DFT (r2SCAN) predicts that Sr<sub>3</sub>Si<sub>2</sub>P<sub>4</sub> (space group C2/c) (with the lattice vectors of Sr<sub>3</sub>Si<sub>2</sub>As<sub>4</sub>) has an electron effective mass m* of 0.44 m0.

DFT-PBEsol gives MgCdZn2S4 (space group P3m1) (+0.75% biaxial strain in the (0001) plane) an electron effective mass m* of 0.17 m0.

DFT-PBEsol predicts that Ti<sub>3</sub>ZrO<sub>8</sub> (space group P-4m2) (with the lattice vectors of Hf<sub>3</sub>ZrO<sub>8</sub>) has an electron effective mass m* of 0.79 m0.

DFT-PBE predicts that Y<sub>9</sub>Sc<sub>2</sub>InN<sub>12</sub> (space group C2/m) (uniaxially strained by +2% along [001]) (remark: doubtful) has an electron effective mass m* of 0.25 m0.

DFT-PBE predicts that BaSrTi<sub>2</sub>O<sub>6</sub> (space group P4/mmm) (+4.5% shear, axes [110] and [001]) has an electron effective mass m* of 0.59 m0.

GFN1-xTB (tight binding) gives ZrSi<sub>5</sub>N<sub>8</sub> (space group Pm) (remark: doubtful) an electron effective mass m* of 4.71 m0.

DFT-PBE gives Ga<sub>10</sub>P<sub>8</sub>SbAs (space group Pm) (remark: doubtful: the gap is so narrow that the bands may be inverted) an electron effective mass m* of 0.07 m0.

PBE+D3(BJ) predicts that In<sub>3</sub>GaSe<sub>4</sub> (space group P3m1) has an electron effective mass m* of 0.07 m0.

PW91 predicts that Mg<sub>3</sub>Cd<sub>4</sub>HgTe<sub>8</sub> (space group Pm) has an electron effective mass m* of 0.09 m0.

DFT (LDA) gives Sr2HfZrO6 (space group I4/m) (-0.8% biaxial strain in the (001) plane) an electron effective mass m* of 0.66 m0.

rev-vdW-DF2 predicts that Sc3Al2InN6 (space group P31m) has an electron effective mass m* of 0.31 m0.

DFT (LDA) predicts that Cd<sub>3</sub>In<sub>2</sub>GeO<sub>8</sub> (space group Cm) has an electron effective mass m* of 0.15 m0.

LAK gives Li<sub>2</sub>GeTeO<sub>6</sub> (space group R3) an electron effective mass m* of 0.52 m0.

LDA (VWN) predicts that cubic CsPbBr<sub>3</sub> (space group Pm-3m) has an electron effective mass m* of 0.21 m0.

DFT (r2SCAN) predicts that ScGaO3 (space group Cm) (-0.8% biaxial strain in the (010) plane) has an electron effective mass m* of 0.47 m0.

DFT (r2SCAN) gives Hf<sub>3</sub>ZrO<sub>8</sub> (space group P1) (+1.5% (001) biaxial strain, out-of-plane dimension fixed) an electron effective mass m* of 2.14 m0.